Li2V2Os2SnPb (P-4m2, No. 115) was studied in SOGGA, where its formation energy referenced to the F-43m phases of LiVOsSn and LiVOsPb equals 0.151 meV atom⁻¹.